ZnEt2 adsorbed on θ-TaN(0001), with a full layer of NH in the places of the next N, coverage 1.12 per nm², intact
functional: r²SCAN+rVV10
remark: an idealized termination
shortest adsorbate-surface Zn(ads)···H(surf) contact (non-bonded): 2.65 Å